Q: What does DFT (r2SCAN) give for the N_{O}-Hᵢ complex in A-type La₂O₃ (charge 0, at a 6-fold site of O, C3v symmetry, local vibrational mode: the highest of 2, mainly a stretch of N-H)?
A: The isotope shift of the harmonic wavenumber (D in place of the defect's H) is -913.6 cm-1, the harmonic H/D wavenumber ratio (D in place of the defect's H) is 1.368 and the isotope shift of the harmonic wavenumber (¹⁵N in place of ¹⁴N at the defect's N) is -7.5 cm-1.

Q: What does DFT (r2SCAN) give for the C_{Si}-Cᵢ complex in 4H-SiC (4H polytype, charge +2, Cs symmetry, local vibrational mode: the 4th highest of 5) (remark: may lie within the host's longitudinal optical band)?
A: The isotope shift of the harmonic wavenumber (¹³C in place of ¹²C at both of the defect's C) is -10.9 cm-1.

Task: estimate the DFT (r2SCAN) result for C on Si's site next to interstitial O in diamond cubic Si (Fd-3m) (charge 0, Cs symmetry, local vibrational mode: the 2nd highest of 5).
Answer: isotope shift of the harmonic wavenumber (¹³C in place of ¹²C at the defect's C) -18.1 cm-1 and isotope shift of the harmonic wavenumber (³⁰Si in place of ²⁸Si at a Si 1.61 Å from the defect's O) -3.2 cm-1

Q: What does DFT (r2SCAN) give for a Hᵢ center in zinc-blende SiGe (an ordered alloy, charge -1, C3v symmetry, local vibrational mode: the 2nd highest of 3, a bend or wag of H across its bond to Si, 2-fold degenerate)?
A: The isotope shift of the harmonic wavenumber (D in place of the defect's H) is -229.4 cm-1 and the harmonic H/D wavenumber ratio (D in place of the defect's H) is 1.396.